According to r²SCAN, the 12 O atoms (those within 4 Å of the defect) at an O vacancy (charge +2; the missing O was bonded to 2 In and 2 Zn; nearest metals Zn at 2.1 Å, In at 2.4 Å, Zn at 2.5 Å, In at 2.7 Å and In at 3.2 Å) in amorphous indium-zinc oxide (2:1 In:Zn) (remark: not checked against measurements; a learned potential made the glass; without the cell's charged background, about 0.2 eV higher per unit of positive charge) has an initial-state contribution to the mean oxygen 1s binding-energy shift from the same atoms in the absence of the defect of 0.33 eV.

At the ωB97M-V//ωB97X-D3(BJ) level, gaseous Co(CO)2(NO)(NH3) (name: amminedicarbonyl(nitrosyl)cobalt) (remark: not checked against measurements; spin-contaminated) shows an AEA (anion consists of loosely bound fragments) of 0.85 eV.

According to GGA-PBEsol, the band of the Si-O stretch of OH bonded to Si (mixed with the motion of the slab's own bonds; bend of OH bonded to Si; 7 modes per cell) at the reacting site after the step O-H* + RuCpEt(CO)2 → O-Ru(C5H5)(CO)2* + C2H6 on (101) surface of α-cristobalite SiO₂ with 4.9 Q³ silanols/nm² (1.6 nm² supercell) (remark: not checked against measurements; the product may have lower forms) has an IR band intensity per simulation cell (electric field along the surface normal) of 280 km/mol.

At the GGA-PBEsol level, the band of the skeletal bend at C bonded to O and Ru (mixed with the skeletal bend at Ru bonded to C and 9 Ru; 4 modes per cell) at the reacting site after the step W(CO)5* → W(CO)4* + CO* (earlier: W(CO)6 dissociates at its bond to CO) on bare (0001)-oriented Ru (1.0 nm² supercell) (remark: such values missed their lab check in r2SCAN+rVV10; the product may have lower forms) shows a harmonic band position averaged over modes with intensities as weights of 408 cm-1.

At the transition-state theory with Eckart tunneling on PBE0-D3(BJ)//ωB97X-D3(BJ) level, Nb(CH₃O)₅ + NH₂ → Nb(CH₃O)₄(HCHO) + NH₃ (abstraction, gas phase) (remark: not checked against measurements; overstated, as the saddle lies below the reactants) shows a log10 k at 100 °C (high-pressure limit, k in cm³ molecule⁻¹ s⁻¹) of -10.7, a log10 k at 200 °C (high-pressure limit, k in cm³ molecule⁻¹ s⁻¹) of -11.4, a log10 k at 300 °C (high-pressure limit, k in cm³ molecule⁻¹ s⁻¹) of -11.8 and a log10 k at 400 °C (high-pressure limit, k in cm³ molecule⁻¹ s⁻¹) of -12.0.

According to HSE06 on r2SCAN geometries, a Zn atom (bonded to 4 O at 1.95 to 2.06 Å) in a-InGaZnO (In:Ga:Zn = 1:2:1) (defect-free, melt-quenched sample 8) (remark: such values missed their lab check; a learned potential made the glass; the sign means little, as η is near 1) has a ⁶⁷Zn quadrupolar coupling constant C_Q of -22.3 MHz.

According to HSE06 on r2SCAN geometries, an O atom (bonded to 2 In and 2 Zn; 3.47 Å from the defect) at interstitial H (charge -1; as a hydroxyl; nearest metals Zn at 2.5 Å, Zn at 2.6 Å, Zn at 2.7 Å, In at 2.9 Å and Zn at 3.2 Å) in amorphous indium-zinc oxide (1:1 In:Zn) (remark: such values missed their lab check; a learned potential made the glass; it may ionize in a larger cell; metals trap two of the electrons, and in HSE06 such forms are almost never as stable as charge +1) has a ¹⁷O quadrupolar coupling constant C_Q of -1.82 MHz.

According to BEEF-vdW on rev-vdW-DF2 geometries, an ordered monolayer of the carboxylic acid C12H25NO2 (R-COOH → RCOO* + ½ H2, R = 11-aminoundecyl) on bare Co(0001) (5.44 molecules per nm², 2 per cell) (remark: not checked against measurements; uncertain by about 0.2 μB) has a m_spin(coated FM slab) − m_spin(uncoated FM slab) of 0.0 μB per molecule.